formula, space group, theory, result
tetragonal Au1 Mg2 Ni1, No. 123, r²SCAN, mean Bader basin volume V_Bader of Mg 5.5 Å^3; mean Bader basin volume V_Bader of Ni 23.6 Å^3; mean Bader basin volume V_Bader of Au 27.9 Å^3
tetragonal In2 Pd1 Pt1, No. 123, r²SCAN, mean Bader basin volume V_Bader of Pd 18.2 Å^3; mean Bader basin volume V_Bader of Pt 21.1 Å^3; mean Bader basin volume V_Bader of In 15.4 Å^3
cubic ordered Cd0.75Zn0.25Te, No. 215, r²SCAN+rVV10, mean Bader basin volume V_Bader of Cd 24.4 Å^3; mean Bader basin volume V_Bader of Zn 17.3 Å^3; mean Bader basin volume V_Bader of Te 43.1 Å^3
cubic Os2 Pr1, No. 227, r²SCAN, mean Bader basin volume V_Bader of Pr 17.6 Å^3; mean Bader basin volume V_Bader of Os 19.7 Å^3
rhombohedral Ca1 Ir9 La2, No. 166, r²SCAN, mean Bader basin volume V_Bader of Ca 12.5 Å^3; mean Bader basin volume V_Bader of La 19.1 Å^3; mean Bader basin volume V_Bader of Ir 18.8 Å^3
monoclinic Bi2 Mg1 O6 Rh1, No. 14, r²SCAN, mean Bader basin volume V_Bader of Bi 16.7 Å^3; mean Bader basin volume V_Bader of Mg 4.6 Å^3; mean Bader basin volume V_Bader of Rh 10.8 Å^3; mean Bader basin volume V_Bader of O 12.2 Å^3
orthorhombic B4 Fe1 Y1, No. 55, r²SCAN, mean Bader basin volume V_Bader of Y 12.3 Å^3; mean Bader basin volume V_Bader of Fe 9.9 Å^3; mean Bader basin volume V_Bader of B 8.8 Å^3
tetragonal Cr1 Fe1 Rh6, No. 123, r²SCAN, mean Bader basin volume V_Bader of Cr 9.5 Å^3; mean Bader basin volume V_Bader of Fe 10.0 Å^3; mean Bader basin volume V_Bader of Rh 14.8 Å^3
NbCoSi, P4/nmm, r²SCAN, mean Bader basin volume V_Bader of Nb 14.4 Å^3; mean Bader basin volume V_Bader of Co 11.4 Å^3; mean Bader basin volume V_Bader of Si 14.2 Å^3
monoclinic F1 O2 Sb1, No. 9, r²SCAN, mean Bader basin volume V_Bader of Sb 8.9 Å^3; mean Bader basin volume V_Bader of O 14.2 Å^3; mean Bader basin volume V_Bader of F 12.7 Å^3
monoclinic N1 Sn1 Sr3, No. 12, r²SCAN+rVV10, mean Bader basin volume V_Bader of Sr 22.3 Å^3; mean Bader basin volume V_Bader of Sn 62.7 Å^3; mean Bader basin volume V_Bader of N 19.6 Å^3
Sr2In2Ge3, C2/m, r²SCAN, mean Bader basin volume V_Bader of Sr 20.6 Å^3; mean Bader basin volume V_Bader of In 25.5 Å^3; mean Bader basin volume V_Bader of Ge 33.6 Å^3
cubic Pd12 Y4 Zn1, No. 229, r²SCAN, mean Bader basin volume V_Bader of Y 14.0 Å^3; mean Bader basin volume V_Bader of Pd 19.0 Å^3; mean Bader basin volume V_Bader of Zn 11.3 Å^3
monoclinic Ag4 In2 Y3, No. 12, r²SCAN, mean Bader basin volume V_Bader of Y 17.1 Å^3; mean Bader basin volume V_Bader of Ag 25.7 Å^3; mean Bader basin volume V_Bader of In 26.8 Å^3
monoclinic Br8 Ca3 K2, No. 12, r²SCAN+rVV10, mean Bader basin volume V_Bader of K 22.0 Å^3; mean Bader basin volume V_Bader of Ca 13.7 Å^3; mean Bader basin volume V_Bader of Br 43.3 Å^3
monoclinic Au8 Ca1 Ga2, No. 12, r²SCAN, mean Bader basin volume V_Bader of Ca 12.6 Å^3; mean Bader basin volume V_Bader of Au 20.6 Å^3; mean Bader basin volume V_Bader of Ga 12.4 Å^3
triclinic C26H26Br2O2P2, No. 2, r²SCAN+rVV10, mean Bader basin volume V_Bader of C 11.7 Å^3; mean Bader basin volume V_Bader of H 5.9 Å^3; mean Bader basin volume V_Bader of P 5.2 Å^3; mean Bader basin volume V_Bader of O 17.9 Å^3; mean Bader basin volume V_Bader of Br 41.8 Å^3
tetragonal Ge2 Rh5 Sc2 Sn1, No. 127, r²SCAN, mean Bader basin volume V_Bader of Sc 10.8 Å^3; mean Bader basin volume V_Bader of Rh 19.0 Å^3; mean Bader basin volume V_Bader of Sn 17.6 Å^3; mean Bader basin volume V_Bader of Ge 13.4 Å^3
tetragonal In2 Nb1 Rh3, No. 123, r²SCAN, mean Bader basin volume V_Bader of Nb 13.6 Å^3; mean Bader basin volume V_Bader of Rh 17.9 Å^3; mean Bader basin volume V_Bader of In 14.9 Å^3
orthorhombic Au2 Si1 Sr1, No. 63, r²SCAN, mean Bader basin volume V_Bader of Sr 18.7 Å^3; mean Bader basin volume V_Bader of Au 26.3 Å^3; mean Bader basin volume V_Bader of Si 15.1 Å^3
LiCu(SO4)F, C2/c, r²SCAN+U, mean Bader basin volume V_Bader of Li 3.3 Å^3; mean Bader basin volume V_Bader of Cu 9.7 Å^3; mean Bader basin volume V_Bader of S 3.4 Å^3; mean Bader basin volume V_Bader of O 14.3 Å^3; mean Bader basin volume V_Bader of F 13.5 Å^3
tetragonal Sc2 Ti1 Zn3, No. 123, r²SCAN, mean Bader basin volume V_Bader of Sc 12.1 Å^3; mean Bader basin volume V_Bader of Ti 13.0 Å^3; mean Bader basin volume V_Bader of Zn 22.4 Å^3
monoclinic Ag1 Cl3 Rb1 Tl1, No. 11, r²SCAN+rVV10, mean Bader basin volume V_Bader of Rb 27.4 Å^3; mean Bader basin volume V_Bader of Tl 30.1 Å^3; mean Bader basin volume V_Bader of Ag 20.5 Å^3; mean Bader basin volume V_Bader of Cl 32.0 Å^3
colusite Cu13CrGe3S16, -, r²SCAN, mean Bader basin volume V_Bader of Cu 13.2 Å^3; mean Bader basin volume V_Bader of Cr 9.6 Å^3; mean Bader basin volume V_Bader of Ge 13.1 Å^3; mean Bader basin volume V_Bader of S 22.4 Å^3
tetragonal Ni1 Pd2 Pt5, No. 139, r²SCAN, mean Bader basin volume V_Bader of Ni 9.8 Å^3; mean Bader basin volume V_Bader of Pd 14.1 Å^3; mean Bader basin volume V_Bader of Pt 16.0 Å^3
tetragonal Mg3 Sc4, No. 139, r²SCAN, mean Bader basin volume V_Bader of Sc 20.0 Å^3; mean Bader basin volume V_Bader of Mg 26.4 Å^3
orthorhombic Be1 K1 Lu1 Te3, No. 63, r²SCAN+rVV10, mean Bader basin volume V_Bader of K 22.2 Å^3; mean Bader basin volume V_Bader of Lu 15.3 Å^3; mean Bader basin volume V_Bader of Be 3.4 Å^3; mean Bader basin volume V_Bader of Te 47.4 Å^3
rhombohedral Ca1 Cs3 I8 K3, No. 166, r²SCAN+rVV10, mean Bader basin volume V_Bader of Cs 40.9 Å^3; mean Bader basin volume V_Bader of K 23.3 Å^3; mean Bader basin volume V_Bader of Ca 15.0 Å^3; mean Bader basin volume V_Bader of I 59.5 Å^3
orthorhombic Ga2 La5 Sn2, No. 64, r²SCAN, mean Bader basin volume V_Bader of La 26.7 Å^3; mean Bader basin volume V_Bader of Ga 34.1 Å^3; mean Bader basin volume V_Bader of Sn 43.4 Å^3
Mg2Rh4Ga3, C2/m, r²SCAN, mean Bader basin volume V_Bader of Mg 5.2 Å^3; mean Bader basin volume V_Bader of Rh 20.2 Å^3; mean Bader basin volume V_Bader of Ga 13.7 Å^3
monoclinic I2 Nb1 O1, No. 5, r²SCAN+rVV10, mean Bader basin volume V_Bader of Nb 13.1 Å^3; mean Bader basin volume V_Bader of O 14.6 Å^3; mean Bader basin volume V_Bader of I 40.4 Å^3
orthorhombic Al1 Hf4 N2, No. 63, r²SCAN, mean Bader basin volume V_Bader of Hf 14.9 Å^3; mean Bader basin volume V_Bader of Al 21.5 Å^3; mean Bader basin volume V_Bader of N 12.4 Å^3